We ran PBEsol on Ag2Al2SO3 (C2, monoclinic) (remark: doubtful: the cell and its end members may not have kept one structure) and found that its formation energy referenced to the I-42d phases of AgAlS2 and AgAlO2 is -8.266 meV per atom.